Calculated properties

According to optB86b-vdW, Pt₁₇SiO₃₆ (P3̄m1) has a calculated density of 10.32 g/cm^3 and an energy above the lowest-energy combination of other phases of 71 meV/atom.
At the r2SCAN level, Ba₅Ir₂ (C2/c) shows a calculated density of 6.67 g/cm^3, an energy above the lowest-energy combination of other phases of 70 meV/atom, a crystal binding energy relative to isolated atoms of 3.66 eV/atom and an electronic DOS g(E_F) of 0.61 per eV per atom.
Experiment gives NbSn2 (Fddd) a density of 8.08 g/cm³. According to r2SCAN, NbSn₂ (Fddd) has a calculated density of 8.12 g/cm^3, an energy above the lowest-energy combination of other phases of -2 meV/atom, a crystal binding energy relative to isolated atoms of 4.43 eV/atom and an electronic DOS g(E_F) of 0.54 per eV per atom.
According to r2SCAN, Ca2Al2Ge3 (C2/m) has a calculated density of 3.68 g/cm^3, an energy above the lowest-energy combination of other phases of 41 meV/atom, a crystal binding energy relative to isolated atoms of 3.80 eV/atom and an electronic DOS g(E_F) of 0.31 per eV per atom.